Within PBEsol, In4Cu2Co (space group R-3m) is found to have a net spin moment of 0.11 μB/atom.
Within WC, TaGaBa2O6 (space group I4/mmm) (lattice parameters set to Sr2GaTaO6 values) is found to have a computed E_gap of 3.99 eV.
Within PET-MAD-S 1.6 (machine-learned potential), La2Pt4InPb3 (space group P-4m2) is found to have a formation energy per atom of -0.69 eV/atom.
C2N2O6Se2 (space group C2/c) (on the lattice of C2N2O6S2) was studied in LDA (remark: doubtful), where its harmonic average of the effective mass of holes over crystal directions equals 3.458 m0.